{"formula": "MgO (110)", "sg": "Fm-3m", "case": "7.5 Å thick film", "xc": "PBE", "valence band maximum below the vacuum level [eV]": 4.62, "expt.": "MgO (Fm-3m): ionisation energy 6.7 eV (MIES)"}
{"formula": "SnSi3", "sg": "Pmma", "case": "(100) surface, 6.0 Å film, hydrogen-capped", "xc": "LDA", "valence band maximum below the vacuum level [eV]": 4.62}
{"formula": "β-AlGaO3 (100)", "case": "5.9 Å thick film", "xc": "HSE06@PBE", "valence band maximum below the vacuum level [eV]": 8.55}
{"formula": "TiS2", "case": "two-dimensional crystal", "xc": "PBE", "valence band maximum below the vacuum level [eV]": 5.71}